r2SCAN+rVV10 run on NiCoZr2 (100) surface (P2_1/m, monoclinic), slab thickness = 9.8 Å finished: work function φ = 3.8 eV
SG4 run on Zn7CdSe2Te6 (Pmm2, orthorhombic), neutral Cu interstitial defect (Cu_i), 32-atom supercell, referenced to the pure elements (remark: doubtful: it includes the strain energy of another functional's geometry) finished: formation enthalpy = 1.9 eV